First-principles data

crystal & system & functional & remark & result \\
\hline
Ti(CH3CH(CH3)OH)(CH3CH(CH3)O)3(NH2) adsorbed on N/Ti-terminated TiN(100) & - & optB88-vdW//rev-vdW-DF2 & the same calculation in rev-vdW-DF2 missed its lab check & formation energy (against Ti(s), CH4(g), H2O(g), NH3(g) and H2(g)) -0.46 eV \\
otherwise H-covered Si(001)-2×1 with rebonded SB steps & reaction Si2H6(g) → Si2H5* + H* (dissociative adsorption) at two neighbouring rebonded atoms at a step's foot (bare Ge and bare Ge), 4.73 nm² cell & transition-state theory on rev-vdW-DF2//r²SCAN+rVV10 & r2SCAN+rVV10 missed its lab check on barriers & log10 of the rate of crossing the barrier in s⁻¹ (from the gas at 1 Torr, per free site, 600 °C) 4.2; log10 of the rate of crossing the barrier in s⁻¹ (from the gas at 1 Torr, per free site, 800 °C) 3.8; log10 of the rate of crossing the barrier in s⁻¹ (from the gas at 1 Torr, per free site, 1000 °C) 3.6; log10 of the rate constant of crossing the barrier in s⁻¹ (from the adsorbed state, 400 °C) 11.0; log10 of the rate constant of crossing the barrier in s⁻¹ (from the adsorbed state, 600 °C) 11.1; log10 of the rate constant of crossing the barrier in s⁻¹ (from the adsorbed state, 800 °C) 11.3 \\
amorphous HfO2 with 6.7 OH per nm² & (cyclopentadienyl)tris(dimethylamido)hafnium adsorbed on a full inhibitor layer of 3-hexyne (bound by hexyne + H* → C6H11*; 2.5 per nm²), less one molecule per cell,, 1.19 nm² cell & transition-state theory on rev-vdW-DF2//r²SCAN+rVV10 & not checked against measurements; one patch of a glass that a learned potential made; with estimated vibrations & Arrhenius activation energy of molecular desorption (250 °C) 0.86 eV; log10 of the rate constant of molecular desorption in s⁻¹ (150 °C) 8.8; log10 of the rate constant of molecular desorption in s⁻¹ (250 °C) 10.8; log10 of the rate constant of molecular desorption in s⁻¹ (350 °C) 12.1 \\
gaseous Si(OH)(OtBu)3 & name: tris(tert-butoxy)(hydroxy)silane & binary-encounter-Bethe (BEB) theory on Hartree-Fock orbitals with an ωB97M-V threshold & not checked against measurements & electron-impact ionization rate coefficient (Maxwellian electrons, kT = 2 eV) 3.9e-16 m³/s; electron-impact ionization rate coefficient (Maxwellian electrons, kT = 3 eV) 4.2e-15 m³/s; electron-impact ionization rate coefficient (Maxwellian electrons, kT = 5 eV) 3.6e-14 m³/s; electron-impact ionization rate coefficient (Maxwellian electrons, kT = 10 eV) 2.2e-13 m³/s \\
pristine Cu(111) & ordered monolayer of the sulfonic acid C6H6O3S (R-SO3H → RSO3* + ½ H2, R = phenyl), grafting density 3.64 molecules/nm², 1 per simulation cell & optB88-vdW on rev-vdW-DF2 geometries & not checked against measurements; noisy by about 0.05 eV & work function of the uncoated surface 5.08 eV \\
second transition state in the aqueous cleavage of the Sn-O bond of Sn(OH)3-OSn(OH)3 (a cluster model of SnO2) by HO2⁻ (keeping its O-O bond) & 3 further explicit waters, etchant at 1 mol/L, a path on which the metal first binds the new group; at this point: 2 H transfers & B3LYP-D4/C-PCM & - & Sn-O distance (bond to the leaving group) 2.238 Å; magnitude of the imaginary frequency 309 cm-1 \\
gaseous TeH(NiPr2) & - & PBE0-D3(BJ) & - & dipole moment 1.19 D; HOMO energy -6.15 eV; computed HOMO-LUMO gap 5.51 eV; zero-point energy 527.7 kJ/mol; standard entropy at 298 K 438 J/(mol K); harmonic wavenumber of the strongest infrared band 2043 cm-1 \\
substitutional fluorine impurity on a host site 2.3 Å below the stepped (321) face of molybdenum & F shifts off the site during geometry optimization & rev-vdW-DF2 & - & height of F above the clean surface's top atoms -3.14 Å; displacement of F from the lattice site 0.93 Å; distance from F to the nearest Mo 2.20 Å; Bader charge of F -0.81 e; largest displacement of a host atom 1.05 Å \\